Formula & Space group & System & Theory & Remark & Result & experiment \\
\hline
Ti$_{2}$CS$_{2}$ & I4/mmm & (001) in-plane biaxial strain of +1%, no out-of-plane cell relaxation & optB88-vdW & doubtful & density of states within about 0.2 eV of the Fermi level 0.265 states/eV per atom & - \\
Fe2GaSb & P21 & -0.8% biaxial strain in the (001) plane & DFT-PBE & - & density of states within about 0.2 eV of the Fermi level 0.950 states/eV per atom; spin polarisation near the Fermi level -52.35 %; largest spin moment on one atom 1.816 μB; energy relative to the unstrained cell 1.228 meV/atom; mean in-plane stress, positive in tension -1.496 GPa & - \\
HfCoGa$_{5}$ & P4/mmm & +0.5% biaxial strain parallel to (001) & DFT-PBE & - & density of states within about 0.2 eV of the Fermi level 0.377 states/eV per atom; energy relative to the unstrained cell 0.441 meV/atom; mean in-plane stress, positive in tension 0.943 GPa & - \\
cubic zirconium nitride & - & +3% biaxial strain parallel to (110) & DFT-PBEsol & - & density of states within about 0.2 eV of the Fermi level 0.330 states/eV per atom; mean Fermi velocity 9.980 10⁵ m/s; energy relative to the unstrained cell 32.16 meV/atom; mean in-plane stress, positive in tension 13.80 GPa & - \\
PtWSe4 & P2/m & - & optB88-vdW & - & density of states within about 0.2 eV of the Fermi level 0.557 states/eV per atom & - \\
FeB-type YPt & Pnma & - & DFT-PBEsol & - & density of states within about 0.2 eV of the Fermi level 0.570 states/eV per atom & - \\
CoNi$_{2}$Si$_{6}$ & I4/mmm & - & DFT-PBE & - & density of states within about 0.2 eV of the Fermi level 0.164 states/eV per atom & - \\
La$_{2}$WTe$_{6}$ & R$\bar{3}$ & P = 1.5 GPa & DFT-PBE & - & density of states within about 0.2 eV of the Fermi level 0.693 states/eV per atom & - \\
Hf$_{2}$S$_{2}$SeTe & P3m1 & +2.4% biaxial strain parallel to (0001) & PBE+D3(BJ) & doubtful & density of states within about 0.2 eV of the Fermi level 0.273 states/eV per atom & - \\
TiReS$_{2}$Se$_{2}$ & P$\bar{6}$m2 & - & r2SCAN+rVV10 & - & density of states within about 0.2 eV of the Fermi level 0.524 states/eV per atom & - \\
Si4GeSn3 & Cm & +2.4% biaxial strain in the (001) plane, other dimensions held & DFT (LDA) & - & density of states within about 0.2 eV of the Fermi level 0.048 states/eV per atom & - \\
ZrTi2VSi4 & Pmm2 & - & DFT-PBEsol & - & density of states within about 0.2 eV of the Fermi level 0.569 states/eV per atom & - \\
SrTi$_{3}$O$_{6}$ & R32 & - & revPBE & - & density of states within about 0.2 eV of the Fermi level 0.483 states/eV per atom; spin polarisation near the Fermi level 94.31 %; largest spin moment on one atom 1.011 μB & - \\
In2GaN2Sb & P3m1 & - & r2SCAN+rVV10 & - & density of states within about 0.2 eV of the Fermi level 0.186 states/eV per atom & - \\
Ti$_{3}$Se$_{4}$Te$_{2}$ & P$\bar{3}$m1 & using the Ti$_{3}$S$_{4}$Te$_{2}$ cell parameters & DFT (r2SCAN) & - & density of states within about 0.2 eV of the Fermi level 0.354 states/eV per atom & - \\
Zn$_{2}$PH & P$\bar{6}$m2 & P = 6 GPa & WC & - & density of states within about 0.2 eV of the Fermi level 0.073 states/eV per atom & - \\
ordered Cr$_{3}$Ga$_{0.5}$Al$_{0.5}$ & Pm$\bar{3}$ & using the Mo$_{6}$GaAl cell parameters & DFT (r2SCAN) & doubtful & density of states within about 0.2 eV of the Fermi level 0.832 states/eV per atom & - \\
ordered Si$_{0.5}$Ge$_{0.5}$ & I$\bar{4}$m2 & - & PW91 & - & density of states within about 0.2 eV of the Fermi level 0.381 states/eV per atom; mean Fermi velocity 13.16 10⁵ m/s & - \\
Cr3NiO6 & R3 & - & DFT (LDA) & not the ground state; doubtful & density of states within about 0.2 eV of the Fermi level 0.881 states/eV per atom; spin polarisation near the Fermi level 19.80 % & - \\
IrCoAl$_{4}$ & Cmmm & uniaxial strain ∥ [100]: -0.75% & DFT-PBE & - & density of states within about 0.2 eV of the Fermi level 0.423 states/eV per atom & - \\
cobalt aluminide & Pm$\bar{3}$m & using the RuAl cell parameters & DFT-PBE & - & density of states within about 0.2 eV of the Fermi level 0.584 states/eV per atom; mean Fermi velocity 2.919 10⁵ m/s; spin polarisation near the Fermi level 50.76 %; shear modulus (Hill average) 50.68 GPa; Young's modulus (Hill average) 125.8 GPa; elastic constant C11 113.7 GPa & unstrained CoAl (B2, Pm-3m): Young's modulus = 294 GPa \\
Sn$_{2}$SiC & P$\bar{6}$m2 & - & rev-vdW-DF2 & - & density of states within about 0.2 eV of the Fermi level 0.651 states/eV per atom; mean Fermi velocity 5.300 10⁵ m/s & - \\
ordered Ta$_{0.8}$Nb$_{0.2}$C & R$\bar{3}$m & uniaxial strain ∥ [0001]: -1% & AM05 & - & density of states within about 0.2 eV of the Fermi level 0.339 states/eV per atom; energy relative to the unstrained cell 1.575 meV/atom; uniaxial stress, positive in tension -4.733 GPa & - \\
YInN2 & P4/mmm & +2% uniaxial strain along [110] & DFT-PBE & doubtful & density of states within about 0.2 eV of the Fermi level 0.034 states/eV per atom & - \\
WHfS$_{4}$ & Cmmm & - & r2SCAN+rVV10 & - & density of states within about 0.2 eV of the Fermi level 0.659 states/eV per atom & - \\
ordered Zr$_{0.25}$Ti$_{0.75}$Si & Pm & - & DFT (LDA) & - & density of states within about 0.2 eV of the Fermi level 0.300 states/eV per atom & - \\
NbWAl6 & P4/mmm & at 12 GPa & WC & - & density of states within about 0.2 eV of the Fermi level 0.421 states/eV per atom & - \\
TaNbN & Cm & +1.6% biaxial strain in the (001) plane & LAK & - & density of states within about 0.2 eV of the Fermi level 0.339 states/eV per atom & - \\
PbTiCSn & P3m1 & - & DFT-PBEsol & - & density of states within about 0.2 eV of the Fermi level 0.612 states/eV per atom; mean Fermi velocity 2.758 10⁵ m/s & - \\
Ta$_{2}$VMn & P2/m & +2% biaxial strain parallel to (001) & revPBE & - & density of states within about 0.2 eV of the Fermi level 0.996 states/eV per atom; mean Fermi velocity 3.651 10⁵ m/s & - \\
LaZn$_{3}$Si$_{2}$ & P6/mmm & - & PBE+rVV10L & - & density of states within about 0.2 eV of the Fermi level 0.459 states/eV per atom & - \\
ordered Mo$_{0.5}$W$_{0.5}$ & Cmm2 & - & DFT-PBE & - & density of states within about 0.2 eV of the Fermi level 0.550 states/eV per atom & - \\